{"compound": "Al7PAs6", "space_group": "R3m, no. 160", "system": "-1% biaxial strain in the (0001) plane", "method": "r²SCAN", "hole eff. mass (directional harmonic avg.) [m0]": 0.312, "E_strain [meV per atom]": 2.772, "half-trace of the in-plane stress tensor (compression negative) [GPa]": -1.914}